DFT results

formula	system	functional	remark	IR intensity per cell from the dynamic dipole normal to the surface [km/mol]
hydroxylated w-ZnO(0001) with a bridging OH density of 5.6 nm⁻²	band of the bend of OH bonded to Mo and Zn (the lower in wavenumber of 2 such; one mode per cell) at the reacting site after the step O-H* + MoO2Cl2 → O-MoO2Cl* + HCl, cell area 1.1 nm²	PBEsol	not checked against measurements; the slab has an unscreened polarization field; the product may have lower forms	20